First-principles data

O₂Si-back-bonded Si dangling bond near the SiO₂/Si(110) interface, 1.4 Å into the amorphous SiO2 from interface 1, total charge 0, reaction: Si-H + HCl → Si-Cl + H2
functional: r2SCAN+rVV10 + transition-state theory with a kT/h prefactor
remark: one path at one site in one model; not checked against measurements
decadic logarithm of the forward rate constant in 1/s, corrected for zero-point energy, at 125 °C: -2.3
decadic logarithm of the forward rate constant in 1/s, corrected for zero-point energy, at 400 °C: 4.1

Si3≡C• adatom over a second-layer C near the polar-face nitrided SiO₂/4H-SiC interface, 0.5 Å into the amorphous SiO2 from interface 1, the Si face, (0001), of 4H-SiC against nitrided SiO2, total charge +1, reaction: C-H → bare C + H in a nearby bond
functional: HISS + transition-state theory with a kT/h prefactor
remark: one path at one site in one model; a route with other bond changes is lower; the bonds that change differ from those named; an end point may not be fully relaxed; more than one step, with one saddle converged; the same calculation in HSE06 missed its lab check
decadic logarithm of the forward rate constant in 1/s, corrected for zero-point energy, at 125 °C: -19.8
decadic logarithm of the forward rate constant in 1/s, corrected for zero-point energy, at 400 °C: -6.2